L12 Ti₃Au / DFT (r2SCAN) / density of states at the Fermi level: 1.722 states/eV per atom / shear modulus (Hill average): 23.53 GPa / Young's modulus (Hill average): 66.96 GPa / elastic constant C11: 180.3 GPa / elastic constant C12: 126.0 GPa / elastic constant C44: 21.38 GPa
TaVO₄ in Cmmm, (001) in-plane biaxial strain of +1.6%, no out-of-plane cell relaxation / DFT (PBE) / density of states at the Fermi level: 0.424 states/eV per atom / spin polarisation near the Fermi level: 98.21 % / largest spin moment on one atom: 1.779 μB / energy relative to the unstrained cell: 7.076 meV/atom / mean in-plane stress, positive in tension: 6.572 GPa
Al in Fm-3m / DFT (PBEsol) / density of states at the Fermi level: 0.410 states/eV per atom / mean Fermi velocity: 14.32 10⁵ m/s
RuSi₂ in Fm3̄m, in the unit cell of CoSi₂ / DFT (PBEsol) / density of states at the Fermi level: 0.670 states/eV per atom / elastic constant C11: 343.6 GPa / elastic constant C12: 382.2 GPa / elastic constant C44: -37.48 GPa
TaTiSi2 in R-3m / revPBE / density of states at the Fermi level: 0.642 states/eV per atom / mean Fermi velocity: 4.693 10⁵ m/s
Ni₂GeSi in Pmc2₁, uniaxially strained by -1.2% along [100] / DFT (r2SCAN) / density of states at the Fermi level: 0.281 states/eV per atom
AlGaSe₂Te in R3m / r2SCAN+D3(BJ)-ATM / density of states at the Fermi level: 0.238 states/eV per atom
MgTiAgTl in F-43m, on the lattice of MgHfAgTl / DFT (r2SCAN) / density of states at the Fermi level: 0.678 states/eV per atom / mean Fermi velocity: 3.313 10⁵ m/s / spin polarisation near the Fermi level: 61.53 % / largest spin moment on one atom: 1.122 μB